Simulation summary

With Eliashberg theory (on r2SCAN's linear response, with PBEsol's spin-orbit correction), we obtain for TiTaC2 (space group R-3m) a Sommerfeld coefficient γ (r2SCAN, SOC-corrected where applicable) of 4.12 mJ/(mol K²), an anisotropic Eliashberg Tc with the r2SCAN functional (incl. SOC correction, if any) of 3.5 K, a dimensionless e-ph coupling constant of 0.532, a Tc (iso. Eliashberg, r2SCAN, incl. any SOC correction) of 3.2 K, a superconducting gap variation across the Fermi surface (r2SCAN, SOC-corrected where applicable) of 39 % and an intrinsic London penetration depth from r²SCAN, with any correction for spin-orbit coupling of 39 nm.
With Boltzmann equation in r2SCAN, we obtain for Ba6HfO8 (space group Fm-3m, cubic) a wave-like tunneling fraction of the lattice thermal conductivity at 300 K from the Boltzmann transport equation with r2SCAN of 20.85 %, a ratio of maximum to minimum directional lattice thermal conductivity at 300 K from the Boltzmann transport equation with the r2SCAN functional of 1.00, a lowest directional κL at 300 K (r2SCAN) of 1.84 W m-1 K-1, an average relative linewidth ⟨Γ/ω⟩ at 300 K from the r2SCAN phonon Boltzmann equation of 5.52 % and a κl,avg (300 K, phonon BTE, r2SCAN) of 1.84 W m-1 K-1.
Calculations on Ba3In2O6 (space group I4/mmm) with strained cells' stresses (r2SCAN) yield an AMSET input longitudinal modulus of 156 GPa.
Calculations on Rb5TbO4 (space group Pmmn) with a thermal average over PBEsol's bands (fitted to HSE06's) yield a conduction-band conductivity mass m*σ based on HSE06 band energies of 0.469 m0.
With r2SCAN+D4, we obtain for dehydroxylated pyrophyllite (Al2Si4O11) a bulk elastic modulus of 56 GPa.
With phonons alone in r2SCAN, at 300 K, we obtain for Na6Ag7 (space group R-3m) a r2SCAN electron mean free path at 300 K, including any spin-orbit correction of 22.1 nm and a r2SCAN electron-phonon resistivity at 300 K, SOC-corrected where applicable of 7.21 μΩ cm.
Calculations on CaPt3B (space group P4mm, tetragonal) with Ziman's formula (on r2SCAN's electron-phonon coupling, with PBEsol's spin-orbit correction) yield a temperature coefficient of the phonon-limited resistivity at 300 K (r2SCAN, with any spin-orbit correction) of 0.371 % per K.
Calculations on In4Sn3O12 (space group P-1) with DFT-r2SCAN yield a κL along the highest-κ direction at 300 K (r2SCAN, BTE) of 4.73 W m-1 K-1.